Calculated properties

We ran r²SCAN+rVV10 on a 2-atom W cluster on bare rutile TiO2(110) (lowest flat-lying form) (remark: depends on the slab's thickness) and found that its shortest W-W distance in the cluster is 2.46 Å, its shortest adsorbate–O(surface) distance is 1.97 Å, its total Bader charge of the cluster is 1.50 e, its total Hirshfeld spin moment of the cluster is 0.0 Bohr magnetons and its adhesion energy relative to the free cluster frozen in its supported geometry (positive = bound) is 6.48 eV.